{"compound": "Y3PSb2", "space_group": "I4/mmm", "system": "(100) face, d_slab = 6.3 Å", "method": "r²SCAN+rVV10+SOC", "computed band gap [eV]": 0.00}
{"compound": "WFePt2", "space_group": "P4/mmm", "system": "(110) face, d_slab = 5.8 Å", "method": "HSE06", "computed band gap [eV]": 0.00}
{"compound": "AuSnSbTe3", "space_group": "P21/m", "system": "(010) face, d_slab = 6.4 Å", "method": "mTASK", "computed band gap [eV]": 0.81}
{"compound": "Sc6AsSe5", "space_group": "C2/m", "method": "mBEEF", "computed band gap [eV]": 0.00}
{"compound": "Ba3Sr2Ca", "space_group": "Cmmm", "system": "(100) face, d_slab = 6.6 Å", "method": "r²SCAN+SOC", "computed band gap [eV]": 0.00}
{"compound": "Mg4IrPtIn2", "space_group": "P-6m2", "system": "(11-20) face, d_slab = 11.5 Å", "method": "LDA", "computed band gap [eV]": 0.00}
{"compound": "Y3LuSi4", "space_group": "Cm", "method": "HSE06", "computed band gap [eV]": 0.00}
{"compound": "Fe2Zr3Si4", "system": "(010)-cut slab, approximately 8 Å thick, indexed in the ordered unit cell, with Co on the outermost Fe sites", "method": "HSE06", "computed band gap [eV]": 0.00}